Simulation summary

| crystal | symmetry | case | theory | remark | γ_surf [J/m^2] |
|---|---|---|---|---|---|
| Si5C3Ge2 | C2 | (100) surface, 7.6 Å film | DFT (PBE) | doubtful: it includes the strain energy of another functional's geometry | 1.49 |
| Sr2ZrTiO6 | I4/m | (100) surface, 11.2 Å film | DFT (PBEsol) | - | 1.09 |
| (010) monoclinic Ga5AsSb4 surface | Cm | thickness t = 8.5 Å | DFT (PBEsol) | - | 0.55 |
| (010) orthorhombic TaWMo2Si8 surface | Cmm2 | thickness t = 3.9 Å | r²SCAN+rVV10 | doubtful: it includes the strain energy of another functional's geometry | 2.64 |